Calculated properties

- non-crystalline In–Ga–Zn oxide with [In]:[Ga]:[Zn] = 2:1:1, In atom (neighbours O at 2.05, 2.08, 2.16, 2.22 and 2.25 Å; nearest metal Zn at 3.02 Å; 2.57 Å from the defect) at interstitial H (charge +1; as a hydroxyl; nearest metals In at 2.6 Å, Ga at 2.6 Å, In at 2.6 Å, Ga at 2.6 Å and In at 2.9 Å): r2SCAN ΔSCF (remark: not checked against measurements; a learned potential made the glass; includes a lasting rearrangement of the glass; without the cell's charged background, about 0.2 eV higher per unit of positive charge) In 3d core-level binding energy shift relative to the In average in the defect-free film -0.04 eV
- InGaZnO4 in a low-density amorphous state at 4.75 g/cm³, In atom (with a share of the trapped electrons; neighbours O at 2.12, 2.14, 2.16 and 2.33 Å; nearest metal In at 2.90 Å; 3.68 Å from the defect) at an O vacancy holding one H (charge -1; as H on metal; the missing O was bonded to 3 In; nearest metals In at 2.0 Å, In at 2.2 Å, In at 2.3 Å, Ga at 3.2 Å and Zn at 3.6 Å): HSE06 ΔSCF on r2SCAN geometries (remark: not checked against measurements; a learned potential made the glass; it may ionize in a larger cell; metals trap two of the electrons, and in HSE06 such forms are almost never as stable as charge +1; without the cell's charged background, about 0.2 eV higher per unit of positive charge) In 3d core-level binding energy shift relative to the In average in the defect-free film -0.86 eV
- amorphous indium zinc oxide with an atomic In:Zn ratio of 5:1, In atom (with a share of the trapped electrons; neighbours O at 2.15, 2.17, 2.24, 2.24 and 2.62 Å; nearest metal In at 2.76 Å; 2.96 Å from the defect) at interstitial H (charge -1; as a hydroxyl; nearest metals In at 2.5 Å, In at 2.6 Å, In at 2.6 Å, In at 2.7 Å and In at 3.0 Å): HSE06 ΔSCF on r2SCAN geometries (remark: not checked against measurements; a learned potential made the glass; it may ionize in a larger cell; metals trap two of the electrons, and in HSE06 such forms are almost never as stable as charge +1; includes a lasting rearrangement of the glass; without the cell's charged background, about 0.2 eV higher per unit of positive charge) In 3d core-level binding energy shift relative to the In average in the defect-free film -0.32 eV
- non-crystalline In–Ga–Zn oxide with [In]:[Ga]:[Zn] = 10:1:1, In atom (neighbours O at 2.08, 2.13, 2.13 and 2.27 Å; H at 1.84 Å; nearest metal In at 3.31 Å; 1.84 Å from the defect) at an O vacancy holding one H (charge +1; as H on metal; the missing O was bonded to 4 In; nearest metals In at 2.1 Å, In at 2.2 Å, In at 2.3 Å, In at 2.6 Å and In at 3.5 Å): HSE06 ΔSCF on r2SCAN geometries (remark: not checked against measurements; a learned potential made the glass; without the cell's charged background, about 0.2 eV higher per unit of positive charge) In 3d core-level binding energy shift relative to the In average in the defect-free film 0.34 eV
- non-crystalline In–Ga–Zn oxide with [In]:[Ga]:[Zn] = 1:3:2, In atom (neighbours O at 2.11, 2.12, 2.15 and 2.19 Å; H at 1.80 Å; nearest metal Zn at 3.00 Å; 1.8 Å from the defect) at interstitial H (charge -1; as H on metal; nearest metals In at 1.8 Å, Zn at 2.0 Å, In at 2.8 Å, Ga at 2.9 Å and Zn at 3.2 Å): r2SCAN ΔSCF (remark: not checked against measurements; a learned potential made the glass; usually not the lowest form at this charge; without the cell's charged background, about 0.2 eV higher per unit of positive charge) In 3d core-level binding energy shift relative to the In average in the defect-free film -0.23 eV
- amorphous indium gallium oxide with an atomic In:Ga ratio of 1:1, In atom (neighbours O at 2.08, 2.18, 2.20, 2.31 and 2.34 Å; H at 1.81 Å; nearest metal Ga at 3.10 Å; 1.81 Å from the defect) at an O vacancy holding one H (charge +1; as H on metal; the missing O was bonded to 3 In; nearest metals In at 2.0 Å, In at 2.2 Å, In at 2.5 Å, Ga at 3.4 Å and In at 3.4 Å): LAK ΔSCF on r2SCAN geometries (remark: not checked against measurements; a learned potential made the glass; without the cell's charged background, about 0.2 eV higher per unit of positive charge) In 3d core-level binding energy shift relative to the In average in the defect-free film 0.33 eV
- non-crystalline In–Ga–Zn oxide with [In]:[Ga]:[Zn] = 4:2:3, In atom (neighbours O at 2.12, 2.13, 2.15 and 2.22 Å; H at 1.87 Å; nearest metal In at 3.10 Å; 1.87 Å from the defect) at an O vacancy holding one H (charge +1; as H on metal; the missing O was bonded to 2 In and 1 Zn; nearest metals In at 2.0 Å, Zn at 2.1 Å, In at 2.1 Å, Ga at 3.5 Å and In at 3.5 Å): LAK ΔSCF on r2SCAN geometries (remark: not checked against measurements; a learned potential made the glass; without the cell's charged background, about 0.2 eV higher per unit of positive charge) In 3d core-level binding energy shift relative to the In average in the defect-free film 0.70 eV
- amorphous In-Ga-Zn oxide (In:Ga:Zn = 1:3:6), In atom (neighbours O at 2.03, 2.14, 2.34 and 2.59 Å; H at 1.73 Å; nearest metal Zn at 3.16 Å; 1.73 Å from the defect) at an O vacancy holding one H (charge -1; as H on metal; the missing O was bonded to 1 In and 2 Zn; nearest metals Zn at 1.8 Å, In at 2.1 Å, Zn at 2.8 Å, Zn at 2.8 Å and Zn at 3.0 Å): HSE06 ΔSCF on r2SCAN geometries (remark: not checked against measurements; a learned potential made the glass; it may ionize in a larger cell; metals trap two of the electrons, and in HSE06 such forms are almost never as stable as charge +1; without the cell's charged background, about 0.2 eV higher per unit of positive charge) In 3d core-level binding energy shift relative to the In average in the defect-free film 0.03 eV